Task: estimate the r2SCAN+D3(BJ) result for C20H10N4S2 (P-1, no. 2).
Answer: unit-cell parameter a 3.771 Å, length of lattice vector b 7.034 Å, lattice parameter c 15.03 Å, D_calc 1.550 g/cm^3, average nearest-neighbor distance 1.201 Å and minimum first-shell distance around H 1.022 Å

Q: What does r2SCAN give for Mn3Co (P63/mmc, no. 194)?
A: The unit-cell parameter a is 4.920 Å, the lattice parameter c is 3.907 Å, the D_calc is 9.075 g/cm^3 and the average nearest-neighbor distance is 2.404 Å.

Q: What does r2SCAN give for Ru4FeGa5 (P4/mmm)?
A: The unit-cell parameter a is 3.040 Å, the lattice parameter c is 14.50 Å, the D_calc is 10.02 g/cm^3 and the average nearest-neighbor distance is 2.574 Å.

Q: What does r2SCAN+rVV10 give for HfRuI6 (P-31m, no. 162) (remark: doubtful: two programs disagree under rev-vdW-DF2)?
A: The unit-cell parameter a is 7.156 Å.